Computed values

## MgBr$_2$(0001) on top of NaHoS$_2$(0001)
r2SCAN+rVV10 results
ideal work of separation: 0.240 J/m2
smallest cross-interface atomic separation: 3.21 angstrom
interface dipole barrier: 0.213 eV

## P-3m1 BaMg2P2(10-11) on I-42m Cu2ZnSiTe4(001)
r2SCAN+rVV10 results
ideal work of separation: 0.820 J/m2
smallest cross-interface atomic separation: 2.25 angstrom
interface dipole barrier: -1.18 eV

## Pm-3m CsPbF3(110) on F-43m GaAs(110)
r2SCAN+rVV10 results
ideal work of separation: 0.592 J/m2
smallest cross-interface atomic separation: 1.91 angstrom
interface dipole barrier: -1.98 eV

## ZrNi$_3$(10$\bar{1}$0) on top of hexagonal GaN(10$\bar{1}$0)
r2SCAN+rVV10 results
remark: this method failed a lab check: work of separation
ideal work of separation: 3.13 J/m2

## AlAs(110) on top of InGaO$_3$(11$\bar{2}$0)
r2SCAN+rVV10 results
ideal work of separation: 1.74 J/m2
smallest cross-interface atomic separation: 1.72 angstrom
interface dipole barrier: 1.39 eV

## NaF(100) on top of GaSb(100), fit 2
r2SCAN+rVV10 results
ideal work of separation: 0.347 J/m2
smallest cross-interface atomic separation: 2.10 angstrom
interface dipole barrier: -1.94 eV

## RbTmS$_2$(0001) on top of CaF$_2$(111)
r2SCAN+rVV10 results
ideal work of separation: 0.166 J/m2
smallest cross-interface atomic separation: 3.32 angstrom
interface dipole barrier: -0.138 eV

## TaMoN(001) on top of BeS(100)
r2SCAN+rVV10 results
remark: this method failed a lab check: work of separation
ideal work of separation: 1.39 J/m2